Computed values

Task: estimate the MS0 result for BaSrAl4O8 (P1) (remark: doubtful: the cell and its end members may not have kept one structure).
Answer: mixing energy relative to SrAl₂O₄ and BaAl₂O₄ in the C2 structure 4.717 meV/atom